First-principles data

compound	space group	case	functional	remark	result
Y5ZrN6	C2/m	-	DFT (PBEsol)	-	N(E) within ~0.4 eV of EF 0.128 states/eV per atom
Sn2Si6C7Ge	Cm, #8	-	OFR2	-	N(E) within ~0.4 eV of EF 0.069 states/eV per atom
Au8Cu4Bi	C2/m, #12	neutral missing Au atom (site 1 of 4), simulation box of 26 atoms	r²SCAN+SOC	-	N(E) within ~0.4 eV of EF 0.343 states/eV per atom
CaPtAs	P-6m2, #187	-	DFT-LDA	-	N(E) within ~0.4 eV of EF 0.429 states/eV per atom
Au2GaSn2	Cmc21, #36	In on the Ga site, site fraction 1/6	r2SCAN meta-GGA	-	N(E) within ~0.4 eV of EF 0.270 states/eV per atom
Ni9Al3C	P4/mmm	Pb substituting for Al (site 1 of 2), 16.7% Pb	r²SCAN+rVV10+SOC	doubtful: the average over energy may be far from the value at the Fermi level itself, and can even change the other way	N(E) within ~0.4 eV of EF 0.577 states/eV per atom
Ti2Cu3Al3	Pmmm, #47	Sn on the Al site (site 2 of 3), site fraction 1/12	r2SCAN meta-GGA	-	N(E) within ~0.4 eV of EF 0.651 states/eV per atom
La4Pt3Zn	Pmm2, #25	Cd on the Zn site, site fraction 1/4	DFT (PBEsol)	-	N(E) within ~0.4 eV of EF 0.805 states/eV per atom
La4Sn2O	P21/m, #11	neutral missing O atom, simulation box of 28 atoms	BEEF-vdW	-	N(E) within ~0.4 eV of EF 0.950 states/eV per atom
TiRuSi	Pnma, #62	Nb on the Ti site, site fraction 1/8	HSE06 hybrid DFT	-	N(E) within ~0.4 eV of EF 0.287 states/eV per atom
La8P4SeS2	C2/m, #12	-	r²SCAN+D4	-	N(E) within ~0.4 eV of EF 0.547 states/eV per atom; E_mix (ref. La8P4S3 and La8P4Se3, both C2/m) -0.709 meV/atom
La2Au4GaSi3	P-4m2, #115	neutral La-on-Au antisite defect (site 1 of 3), simulation box of 30 atoms	r2SCAN meta-GGA	-	N(E) within ~0.4 eV of EF 0.349 states/eV per atom